Calculated properties

The point defect Sc(Sr) in cubic strontium titanate was studied in DD-RSH-CAM, where its nearest-neighbour Sc–O distance, charge state +1 equals 2.02 Å, its off-center displacement of Sc (charge state +1) equals 0.80 Å, its nearest-neighbour Sc–O distance, charge state 0 equals 2.04 Å and its off-center displacement of Sc (charge state 0) equals 0.81 Å.